Within HSE06 hybrid DFT, Cr1 Mo1 N3 Zr1 (P3m1) (on the lattice of HfZrCrN3) is found to have a theoretical band-gap energy of 0.0 eV.
Al2 Ga4 P5 Sb1 (Cm) (+0.8% biaxial strain in the (010) plane) was studied in GFN1-xTB (tight binding), where its strain-induced change in total energy equals 1.257 meV per atom and its mean biaxial stress (tension positive) equals 1.078 GPa.
Within PET-OMAD-S (machine-learned potential), Ba2AuSbS4 (Pmmm) (remark: without LO-TO splitting) is found to have a top zone-centre optical mode of 298 1/cm.
zinc tin nitride (ZnSnN₂) (R3̄m) was studied in GGA-PBEsol (remark: doubtful: the cell is unstable against strain in DFT), where its C11 equals 368.3 GPa, its C12 equals 120.8 GPa, its C13 equals 85.33 GPa, its C33 equals 332.4 GPa and its C44 equals 14.44 GPa.
Bi2 Se2 Sn1 Te2 (R3m) was studied in DFT-LDA (remark: without LO-TO splitting), where its top zone-centre optical mode equals 166 1/cm.
2H-Si₀.₅Ge₀.₅ (-1% uniaxial strain along [1-100]) was studied in GGA-PBE, where its lowest ω_opt(Γ) (< 0 if imaginary) equals 69.94 1/cm.
Within RPBE, ordered PtGe₀.₁₂₅Si₀.₈₇₅ (Cm) (remark: doubtful: it includes the strain energy of another functional's geometry) is found to have a formation energy from the elements of -0.6 eV per atom.
Within rev-vdW-DF2, B2 N1 Sb1 (P6̄m2) is found to have a calculated density of 4.242 g/cm3, a ⟨dNN⟩ of 1.941 angstrom, a cell length a of 3.362 angstrom, a lattice parameter c of 6.294 angstrom and a mean distance between the antimony site and the 3 closest atoms of 1.941 angstrom.
Ag1 C2 Fe1 O6 (R3̄) was studied in PBE0 (remark: not the ground state), where its max. atomic spin moment ms equals 4.123 μ_B.
Within r2SCAN meta-GGA, RuCo2NiSi8 (Pmmm) is found to have a cell length a of 3.754 angstrom, a b lattice parameter of 5.563 angstrom, a lattice parameter c of 7.570 angstrom, a calculated density of 5.276 g/cm3 and a ⟨dNN⟩ of 2.315 angstrom.
Sn3SiO8 (Cmmm) (Pmmm order with 50% unlike pairs) was studied in GGA-PBE, where its ΔE relative to the Immm configuration equals -13.31 meV per atom.
Within GGA-PBE, a two-dimensional (2D) nanosheet of Br4 Fe1 Mn1 (+1% uniaxial strain in its plane, at right angles to a shortest lattice vector) is found to have a net magnetic moment μ of 1.5 μ_B/atom.